Relaxed structures from a DFT study of the gas-phase ligand exchange WH2Cl4 + BH3 → WH3Cl3 + BH2Cl

They can include metastable forms and fragments. Learned potentials proposed many of the starting structures.

An intermediate (1 B, 4 Cl, 5 H and 1 W atoms, singlet), relaxed in ωB97X-D3(BJ):
11
pbc="F F F"
W -0.655 -0.153 0.549
Cl -0.01 -2.293 0.446
Cl -1.167 -0.051 2.796
Cl 1.636 0.684 1.038
Cl -1.405 1.865 -0.066
H -2.248 -0.686 0.561
H -1.495 -0.602 -0.82
B 1.474 0.392 -0.843
H 0.226 -0.059 -1.063
H 2.156 -0.53 -1.174
H 1.489 1.434 -1.424

The reactants' complex (1 B, 4 Cl, 5 H and 1 W atoms, singlet), relaxed in ωB97X-D3(BJ):
11
pbc="F F F"
W 0.116 0.782 -0.192
Cl 2.248 0.181 0.17
Cl -2.125 0.774 -0.125
Cl 0.358 3.035 0.284
Cl 0.4 1.469 -2.374
H -0.135 -0.507 1.036
H 0.063 0.994 1.484
B -0.226 -1.561 0.131
H -1.339 -1.978 0.228
H -0.07 -0.926 -0.998
H 0.711 -2.262 0.356
